Simulation summary

crystal; space group; theory; computed E_g [eV]
Cs2MgHgF6; Fm-3m, No. 225; an optimally tuned hybrid with spin-orbit coupling; 7.38
PI5Cl3; P-1, No. 2; hybrid DFT (HSE06); 2.13